{"compound": "Ti2N", "space_group": "P42/mnm", "system": "La migration by the vacancy mechanism, on Ti's site, paired with a vacancy of Ti", "method": "PBEsol on r2SCAN geometries", "remark": "not checked against measurements; the host rearranges differently round the pair and the lone vacancy", "solute-vacancy binding energy (positive if they attract) [eV]": 1.98}
{"compound": "vanadium aluminium carbide", "space_group": "P6_3/mmc, #194", "system": "vacancy-mediated migration of Pt, replacing aluminum, with an aluminum-site vacancy as its partner", "method": "optB86b-vdW on r2SCAN geometries", "remark": "not checked against measurements", "solute-vacancy binding energy (positive if they attract) [eV]": -0.01}
{"compound": "titanium disilicide", "space_group": "Fddd, #70", "system": "vacancy-mediated migration of Be, substituting for Si, as a complex with a vacant Si site, axes ordered a < b < c", "method": "r²SCAN", "remark": "not checked against measurements", "solute-vacancy binding energy (positive if they attract) [eV]": 0.05}
{"compound": "zirconium(IV) carbide", "space_group": "Fm-3m, #225", "system": "vacancy-mediated migration of W, replacing zirconium, with a zirconium-site vacancy as its partner", "method": "PBEsol on r2SCAN geometries", "remark": "not checked against measurements", "solute-vacancy binding energy (positive if they attract) [eV]": 0.67}
{"compound": "dipalladium silicide", "space_group": "P-62m, #189", "system": "vacancy-mediated migration of Zn, replacing palladium, with a palladium-site vacancy as its partner", "method": "PBEsol on r2SCAN geometries", "remark": "not checked against measurements", "solute-vacancy binding energy (positive if they attract) [eV]": 0.08}
{"compound": "tantalum heminitride", "space_group": "P-31m, #162", "system": "vacancy-mediated migration of In, replacing tantalum, with a tantalum-site vacancy as its partner", "method": "RPBE on r2SCAN geometries", "remark": "not checked against measurements", "solute-vacancy binding energy (positive if they attract) [eV]": 0.44}
{"compound": "molybdenum hemicarbide", "space_group": "Pbcn, #60", "system": "vacancy-mediated migration of Be, Mo-site substitution plus Mo vacancy, a < c < b cell convention", "method": "RPBE on r2SCAN geometries", "remark": "not checked against measurements", "solute-vacancy binding energy (positive if they attract) [eV]": 0.28}
{"compound": "molybdenum monophosphide", "space_group": "P-6m2, #187", "system": "vacancy-mediated migration of Ni, replacing phosphorus, with a phosphorus-site vacancy as its partner", "method": "PBEsol on r2SCAN geometries", "remark": "not checked against measurements", "solute-vacancy binding energy (positive if they attract) [eV]": -0.04}